Calculated properties

hexagonal dinickel germanide [P63/mmc] by r2SCAN meta-GGA → magnetic moment 0.00 μB per atom
orthorhombic Fe4Ni2Pt [Cmmm] by r2SCAN meta-GGA → mean atomic volume 12.1 Å3/atom
LiRh2Al [Fm-3m] by r2SCAN meta-GGA → magnetic moment 0.00 μB per atom
tetragonal LuYCo2C2 [P42/mcm] by r2SCAN meta-GGA → calculated Eg 0.00 eV
monoclinic nickel(II) pyrovanadate [P21/c] by r2SCAN+U → calculated density 4.40 g/cm^3, energy relative to competing phases -5 meV atom⁻¹
RaRhCuH6 [R3m] by r2SCAN meta-GGA → enthalpy of formation -0.30 eV/atom
C40 tungsten silicide by r2SCAN meta-GGA → enthalpy of formation -0.24 eV/atom [experimental value: WSi2 (C11 tetragonal, I4/mmm): formation enthalpy -22 kcal/mol, or -0.318 eV/atom]
orthorhombic CdBeO2 [Pna21] by r2SCAN meta-GGA → magnetic moment 0.00 μB per atom
triclinic Ag4CoS3 [P-1] by r2SCAN+rVV10 → magnetic moment 0.00 μB per atom
rhombohedral CrHfTiO7 [R-3m] by r2SCAN+rVV10 → calculated density 4.59 g/cm^3, energy relative to competing phases 99 meV atom⁻¹, cohesive energy Ec 6.28 eV/atom
tetragonal ferrous selenide [I-4m2] by r2SCAN meta-GGA → magnetic moment 0.00 μB per atom
Pt2Au2ZrO5 [R3m] by r2SCAN meta-GGA → calculated density 11.26 g/cm^3, energy relative to competing phases 285 meV atom⁻¹, cohesive energy Ec 4.94 eV/atom, DOS at the Fermi level 0.31 per eV per atom